First-principles data

crystal	system	method	remark	vertical photodetachment energy of the anion [eV]
gaseous Bi(NMe2)	name: (dimethylamido)bismuth	ωB97M-V//ωB97X-D3(BJ)	not checked against measurements	1.13